Task: estimate the r²SCAN+U+rVV10 result for LiTlCuBr4 (space group P-1).
Answer: sizes of spin moments (with spin-orbit coupling, Cu) 0.46 μB